Calculated properties

## Sr2SbBr (101) surface (No. 141), 11.6 Å film
PET-OMAD-S (machine-learned potential) results
surface energy: 0.36 J m⁻²